Calculated properties

r²SCAN run on carbon (space group Fd-3m), ordered N-for-C substitution (1 per 16 C sites), C15N (R3m), uncharged cell, pure shear stress on (111) along [11-2], other stresses zero (remark: the cell distorts with no load, and only one orientation of that was followed) finished: distance between the C-N neighbours that the load stretches most (at 8.8% shear strain) = 1.528 Å, distance between the C-N neighbours that the load stretches most (at 9.6% shear strain) = 1.570 Å